Simulation summary

Within HSE06+D3(BJ), substitutional Sb on the Sn site (Sb_Sn) in trigonal ZrSnS2Se2 in P-3m1 (1 out of 4) (remark: doubtful: it includes the strain energy of another functional's geometry) is found to have a ΔE_sub of 1.3 eV.
Within AM05, Hg substituting for Au in Mg3Au2Zn in P4/mmm (1 in 16) (remark: doubtful: it includes the strain energy of another functional's geometry) is found to have a ΔE_sub of 0.7 eV.